DFT results

The band of the N-C stretch of CH3 bonded to N (mixed with the N-C stretch of CH2 bonded to C and N; one mode per cell) at the reacting site before the step O-H* + (O)2Hf(NEtMe)2* → (O)3Hf(NEtMe)* + HNEtMe (earlier: Hf(NEtMe)4 binds at O-H and loses NEtMe as HNEtMe, then the grafted group loses NEtMe as HNEtMe to another O-H) on amorphous SiO2 with 4.1 OH/nm² (cell area 1.5 nm²) was studied in DFT (PBEsol) (remark: not checked against measurements; one small patch, and a learned potential made the glass), where its infrared intensity (per cell, field normal to the surface) equals 12 km/mol.